transition-state theory on HSE06-D3(BJ)//r²SCAN+rVV10 run on amorphous SiO₂ surface bearing 4.1 OH groups per nm², tetrakis(tert-butoxo)hafnium adsorbed on a full inhibitor layer of acetic acid (bound by AcOH + OH* → C2H3O2* + H2O; 3.4 per nm²), less one molecule per cell,, 1.45 nm² of surface per supercell (remark: not checked against measurements; one patch of a glass that a learned potential made; the slab has a lower form; with estimated vibrations) finished: Arrhenius desorption activation energy of the intact molecule at 250 °C = 1.06 eV, log10[k_des,mol (s⁻¹)] at 150 °C = 10.6, log10[k_des,mol (s⁻¹)] at 250 °C = 13.0
transition-state theory on optB88-vdW//r²SCAN+rVV10 run on clean W(110), MoO2Cl2 adsorbed on a full inhibitor layer of bis(dimethylamino)dimethylsilane (bound by SiMe2(NMe2)2 → SiC4H12N* + C2H6N*; 1.3 per nm²), less one molecule per cell,, 1.48 nm² of surface per supercell (remark: not checked against measurements; with estimated vibrations) finished: Arrhenius desorption activation energy of the intact molecule at 400 °C = 3.89 eV, log10[k_des,mol (s⁻¹)] at 250 °C = -19.5, log10[k_des,mol (s⁻¹)] at 400 °C = -11.1, log10[k_des,mol (s⁻¹)] at 550 °C = -5.8
transition-state theory on r²SCAN+rVV10 run on non-crystalline Si₃N₄ with 4.3 surface NH₂ and 4.3 surface NH per square nanometer, tricarbonyl(trimethylenemethane)ruthenium adsorbed on a full inhibitor layer of CF3COOH (bound by CF3COOH + NH2* → C2O2F3* + NH3; 3.4 per nm²), 1.16 nm² of surface per supercell (remark: not checked against measurements; one patch of a glass that a learned potential made; the slab has a lower form; with estimated vibrations) finished: Arrhenius desorption activation energy of the intact molecule at 250 °C = 0.49 eV, log10 of the pre-exponential factor for molecular desorption in s⁻¹ at 250 °C = 17.6, log10[k_des,mol (s⁻¹)] at 150 °C = 11.6, log10[k_des,mol (s⁻¹)] at 250 °C = 12.8
transition-state theory on r²SCAN+rVV10 run on clean Ru(0001), (2,4-dimethylpentadienyl)(ethylcyclopentadienyl)ruthenium adsorbed on a full inhibitor layer of pyridine (bound by pyridine → pyridine*; 2.5 per nm²), 1.57 nm² of surface per supercell (remark: not checked against measurements; with estimated vibrations) finished: Arrhenius desorption activation energy of the intact molecule at 250 °C = 0.77 eV, log10 of the pre-exponential factor for molecular desorption in s⁻¹ at 250 °C = 18.9, log10[k_des,mol (s⁻¹)] at 150 °C = 9.7, log10[k_des,mol (s⁻¹)] at 250 °C = 11.5, log10[k_des,mol (s⁻¹)] at 350 °C = 12.7